Formula; Space group; Functional; Reflectance (450 nm) [%]; Reflectance (550 nm) [%]; Reflectance (633 nm) [%]; Reflectance (650 nm) [%]
In2SnTe2; #12; r2SCAN+rVV10; 62; 63; 63; 63
BaCuSn3; #107; r²SCAN; 56; 58; 60; 61
TiAl5; #182; r²SCAN; 58; 59; 62; 62
SrCaAgSi3; #69; r²SCAN; 45; 41; 38; 38
YSc3Ni2; C2/m; r²SCAN; 47; 48; 50; 51
V7Mo3Cr2; I4/mmm; r²SCAN; 57; 59; 58; 58
Ta4BC; #10; r²SCAN; 49; 49; 50; 50
LiNi6Si6; #191; r²SCAN; 40; 45; 53; 56
Ca2PdZn4Si3; #115; r²SCAN; 53; 46; 44; 42
Y3Au2Zn3; Cmcm; r²SCAN; 44; 60; 68; 69
Sc2CoSi3; Cm; r²SCAN; 49; 53; 56; 56
epsilon-zirconium dihydride; -; r²SCAN; 47; 52; 53; 53